Simulation summary

- iridium tin telluride IrSnTe4 [P2/m]: rVV10 lowest ω_opt(Γ) (< 0 if imaginary) 65.59 cm⁻¹
- La4GeAsTe2 [P2/m]: PET-MAD-S 1.6 (machine-learned potential) (remark: without LO-TO splitting) maximum zone-center phonon frequency (no LO-TO splitting) 149 cm⁻¹
- hafnium zirconium nitride Hf4ZrN4 [I4/m]: PET-MAD-S 1.6 (machine-learned potential) (remark: without LO-TO splitting) maximum zone-center phonon frequency (no LO-TO splitting) 532 cm⁻¹
- Ba-Ir-Ga compound BaIrGa6 [P4/mmm]: optB88-vdW near-Fermi-level density of states (DOS, window half-width ≈ 0.2 eV) 0.369 states/eV per atom
- gold gallium selenide AuGaSe2 [C2/m], in the AuAlSe2 lattice: PBEsol near-Fermi-level density of states (DOS, window half-width ≈ 0.2 eV) 0.064 states/eV per atom
- La4Cu4As3P [Imm2], at a pressure of 1.5 GPa: PBEsol calculated E_gap 0.00 eV
- Co-Cu-Pt-Ni compound Co3CuPtNi3 [Fmmm]: PBEsol+DMFT long-time d-shell moment in the paramagnet (maximum over sites) 1.399 μB, largest equal-time local magnetic moment of any d shell 1.792 μB, quasiparticle mass enhancement 3.357
- sodium bismuth sulfide (NaBiS2) [Pm]: r2SCAN total energy with respect to the R3m configuration with 40% unlike-atom pairs 46.12 meV/atom
- Ti-Nb-Ag-Cu compound Ti2Nb2AgCu5 [P4mm]: r2SCAN calculated E_gap 0.00 eV
- Ge8SiC7 [P3m1], -0.8% (0001) biaxial strain: GFN1-xTB (tight binding) (remark: doubtful: it relaxed to a cell whose proportions differ from the given one's by over 8%) calculated E_gap 0.00 eV
- La-Y-Mn-Sn compound La2YMn4Sn4 [Immm]: MS0 (remark: not the ground state) near-Fermi-level density of states (DOS, window half-width ≈ 0.4 eV) 0.745 states/eV per atom, spin polarization near EF -59.73 %, highest spin moment of any atom 3.769 μB
- Ti-Ta compound Ti3Ta5 [P4/mmm]: MACE-MPA-0 (machine-learned potential) (remark: doubtful: it relaxed to a cell whose proportions differ from the given one's by over 8%) V/N 17.8 Å³/atom
- barium titanium sulfide (BaTiS3) [Pm-3m]: MACE-MPA-0 (machine-learned potential) polycrystalline longitudinal elastic wave velocity vl 5.147 km s⁻¹, polycrystalline transverse sound velocity 2.830 km s⁻¹, θD from the mean sound velocity 333.1 K
- HgMg2S2Te [P3m1], +1% uniaxial strain along [0001]: r2SCAN calculated E_gap 0.00 eV
- IrAlO4 [I41md], -2% uniaxial strain along [110]: r2SCAN mean strain normal to the load axis 0.752 %
- Ca2Mo2NO5 [P4/mmm]: LDA (remark: doubtful: it includes the strain energy of another functional's geometry) formation energy -2.54 eV per atom
- barium cobalt oxide BaCo2O3 [Cmmm]: PBEsol ρ 5.887 g cm⁻³, avg. NN distance rNN 1.977 Å, a-axis lattice constant 3.736 Å, lattice parameter b 11.31 Å, lattice constant c 4.048 Å, average nearest-neighbor distance at the 4-coordinate Co site 1.853 Å
- PtCuPTe2 [Cmc21], -2% (100) biaxial strain: OFR2 near-Fermi-level density of states (DOS, window half-width ≈ 0.2 eV) 0.193 states/eV per atom
- nickel cobalt silicide NiCo3Si8 [Cmmm], -2.4% (001) biaxial strain: PBEsol near-Fermi-level density of states (DOS, window half-width ≈ 0.4 eV) 0.269 states/eV per atom, energy relative to the unstrained structure 15.49 meV/atom, average of the two in-plane principal stresses (tension taken as positive) -8.781 GPa
- Y-Au-Mg compound Y3Au2Mg3 [P-62m], in the Y3Au2Ag3 lattice: SG4 near-Fermi-level density of states (DOS, window half-width ≈ 0.2 eV) 0.929 states/eV per atom
- Ta-Nb-Co compound TaNb6Co6 [R-3m], +0.75% (10-10) biaxial strain: SevenNet-l3i5 (machine-learned potential) energy relative to the unstrained structure 1.282 meV/atom, average of the two in-plane principal stresses (tension taken as positive) 1.881 GPa
- Sn3Ge2Si7 [Cm]: PET-OMat-S (machine-learned potential) bulk modulus 63 GPa
- TaMoCo10 [R-3]: PBEsol V/N 11.1 Å³/atom
- barium lithium hafnium sulfide Ba2Li2HfS5 [C2/m]: HSE06 formation energy -1.93 eV per atom